Sr₂MnHfO₆ [P4/mmm, no. 123] / r2SCAN+U / Mn-projected spin moment magnitude from a calculation with spin-orbit coupling: 2.57 μB
Ra₂Cu₂AmNbO₈ [P4/mmm, no. 123] / DFT-r2SCAN / Cu-projected spin moment magnitude from a calculation with spin-orbit coupling: 0.38 μB / Am-projected spin moment magnitude from a calculation with spin-orbit coupling: 5.14 μB